Crystal  Symmetry  Case  Theory  Remark  Result
TaN  P63mc  -  LDA  -  density of states N(E) averaged over approximately EF ± 0.2 eV 0.222 states/eV per atom
Co4CdIn3  P4/mmm  on the lattice of Co4ZnIn3  LDA  -  density of states N(E) averaged over approximately EF ± 0.2 eV 0.597 states/eV per atom
CrIr₃Ru₂  Amm2  uniaxial strain ε = -0.5% along [010]  PBEsol  -  density of states N(E) averaged over approximately EF ± 0.2 eV 0.752 states/eV per atom; strain energy per atom 0.664 meV/atom; uniaxial stress σ (positive in tension) -3.014 GPa
VPd₆Au₂  C2/m  +4.5% [001]/[010] shear strain  PBEsol  -  density of states N(E) averaged over approximately EF ± 0.2 eV 0.985 states/eV per atom; spin polarization near EF 28.80 %; maximum atom-resolved spin moment 0.707 μ_B; strain energy per atom 9.046 meV/atom; shear stress 4.336 GPa
Zr₃Ru₂Si₄  C2/m  -  r2SCAN-L  -  density of states N(E) averaged over approximately EF ± 0.2 eV 0.491 states/eV per atom
Ti2Cu3  P4/nmm  +3.38% shear strain between [100] and [001]  LDA  -  density of states N(E) averaged over approximately EF ± 0.2 eV 0.618 states/eV per atom; maximum atom-resolved spin moment 0.001 μ_B
Ti₆CoAg  I4/mmm  -  PBEsol  -  density of states N(E) averaged over approximately EF ± 0.2 eV 1.093 states/eV per atom; polycrystalline shear modulus in the Voigt-Reuss-Hill approximation 51.13 GPa; E_Hill 136.2 GPa; elastic tensor component C11 198.8 GPa; elastic tensor component C12 95.21 GPa; elastic tensor component C13 119.9 GPa
La₄Pb₂O  I4/mmm  uniaxial strain ε = -2.4% along [100]  MGGAC  -  density of states N(E) averaged over approximately EF ± 0.2 eV 1.090 states/eV per atom
Sb₄GaAs₅  I4̄  -  PBEsol  -  density of states N(E) averaged over approximately EF ± 0.2 eV 0.122 states/eV per atom
SrHg₂Ga₂  P4/nmm  +1% (110) biaxial strain  PBEsol  doubtful  density of states N(E) averaged over approximately EF ± 0.2 eV 0.345 states/eV per atom
HfCuSiAs  P4/nmm  +1.5% [001]/[100] shear strain  rMGGAC  doubtful: the run may have ended in a false, metastable or unconverged electronic or spin state  density of states N(E) averaged over approximately EF ± 0.2 eV 0.152 states/eV per atom
Ba₄Pt₂AuZn  P6̄m2  +2.4% (112̄0) biaxial strain, out-of-plane dimension fixed  WC  -  density of states N(E) averaged over approximately EF ± 0.2 eV 0.628 states/eV per atom; strain energy per atom 8.726 meV/atom; mean in-plane normal stress in the tension-positive convention 1.549 GPa
PuSe₂  P4/nmm  +1% (001) biaxial strain  optB86b-vdW  -  density of states N(E) averaged over approximately EF ± 0.2 eV 1.972 states/eV per atom; spin polarization near EF 92.05 %; maximum atom-resolved spin moment 5.012 μ_B
Hf₂NbGa₂  P4/mbm  with the lattice vectors of Ta₂NbGa₂  HSEsol  -  density of states N(E) averaged over approximately EF ± 0.2 eV 0.575 states/eV per atom
Cr₂Co₅Ni  I4/mmm  -  AM05  -  density of states N(E) averaged over approximately EF ± 0.2 eV 1.700 states/eV per atom; spin polarization near EF 23.45 %; maximum atom-resolved spin moment 0.758 μ_B
Mg5Pt3  Cmmm  -  LDA  -  density of states N(E) averaged over approximately EF ± 0.2 eV 0.317 states/eV per atom
LaAgInGa₂  Imm2  with the lattice vectors of LaCuInGa₂  WC  -  density of states N(E) averaged over approximately EF ± 0.2 eV 0.302 states/eV per atom
TiNi₅  C2/m  -  TM  -  density of states N(E) averaged over approximately EF ± 0.2 eV 1.055 states/eV per atom
V₈Ir  I4/mmm  -  MS0  -  density of states N(E) averaged over approximately EF ± 0.2 eV 1.121 states/eV per atom
Ni6AlTe2  I4mm  +3% uniaxial strain along [001], other dimensions held  MS-PBEl  -  density of states N(E) averaged over approximately EF ± 0.2 eV 0.600 states/eV per atom
Ni₂Au₂In₅Bi  P3m1  -  r2SCAN+rVV10  doubtful  density of states N(E) averaged over approximately EF ± 0.2 eV 0.451 states/eV per atom
Ba2Cd2Sb2O  I4/mmm  -  r²SCAN  -  density of states N(E) averaged over approximately EF ± 0.2 eV 0.180 states/eV per atom
TiMnIrPt  Pmmm  -  HSE06  -  density of states N(E) averaged over approximately EF ± 0.2 eV 0.268 states/eV per atom; spin polarization near EF -64.06 %; maximum atom-resolved spin moment 4.038 μ_B
U₃Si₂C₂  I4/mmm  -  PBEsol+SOC  -  density of states N(E) averaged over approximately EF ± 0.2 eV 1.908 states/eV per atom; maximum atom-resolved spin moment 1.071 μ_B; magnitude of the largest atomic orbital magnetic moment 0.574 μ_B
CrCo2  Cmcm  -2% biaxial strain in the (001) plane  PBEsol  -  density of states N(E) averaged over approximately EF ± 0.2 eV 1.095 states/eV per atom; strain energy per atom 16.66 meV/atom; mean in-plane normal stress in the tension-positive convention -13.76 GPa
HfPd₈  I4/mmm  uniaxial strain ε = +2% along [001]  r2SCAN+SOC  -  density of states N(E) averaged over approximately EF ± 0.2 eV 0.896 states/eV per atom; strain energy per atom 1.898 meV/atom; uniaxial stress σ (positive in tension) 1.801 GPa
Mn2Co4SiGe  P4/mmm  -2% biaxial strain in the (001) plane  PBEsol  -  density of states N(E) averaged over approximately EF ± 0.2 eV 0.337 states/eV per atom; spin polarization near EF 77.48 %; maximum atom-resolved spin moment 3.035 μ_B; strain energy per atom 8.133 meV/atom; mean in-plane normal stress in the tension-positive convention -6.059 GPa
ordered CaAuAs₀.₅Sb₀.₅  P3m1  +2% (0001) biaxial strain  r²SCAN  -  density of states N(E) averaged over approximately EF ± 0.2 eV 0.068 states/eV per atom; mean in-plane normal stress in the tension-positive convention 3.730 GPa
La₂FeIr₄Pb₃  P4̄m2  -  optB86b-vdW  -  density of states N(E) averaged over approximately EF ± 0.2 eV 0.781 states/eV per atom; spin polarization near EF -29.97 %; maximum atom-resolved spin moment 2.791 μ_B
ordered Sn₂CTe₀.₅Se₀.₅  P6̄m2  -  HSE12  -  density of states N(E) averaged over approximately EF ± 0.2 eV 0.281 states/eV per atom
Ni₂CuTi₅  Imm2  with the lattice vectors of Ni₂CuAl₅  PBEsol  -  density of states N(E) averaged over approximately EF ± 0.2 eV 1.364 states/eV per atom; polycrystalline shear modulus in the Voigt-Reuss-Hill approximation 34.67 GPa; E_Hill 97.90 GPa; Poisson's ratio (Voigt–Reuss–Hill average) 0.412; longitudinal wave velocity of the polycrystalline aggregate 5.896 km/s; vt (polycrystal) 2.283 km/s
IrPt₂PdSi₄  Pm  -  r2SCAN+rVV10  -  density of states N(E) averaged over approximately EF ± 0.2 eV 0.219 states/eV per atom